First-principles data

Within r²SCAN, an O atom (bonded to 1 In and 3 Zn; 3.90 Å from the defect) at an O vacancy (charge +2; the missing O was bonded to 1 Ga and 3 Zn; nearest metals Ga at 2.3 Å, Zn at 2.6 Å, Zn at 3.1 Å, Zn at 3.5 Å and Ga at 3.6 Å) in amorphous InGaZnO4 of low density (5.53 g/cm³) (remark: not checked against measurements; a learned potential made the glass; without the cell's charged background, about 0.2 eV higher per unit of positive charge; with the core hole its sign may differ) is found to have an initial-state O 1s core-level shift (CLS) from the mean O binding energy in the defect-free film of 0.30 eV and a change in the atom's initial-state O 1s binding energy on introducing the defect of -0.11 eV.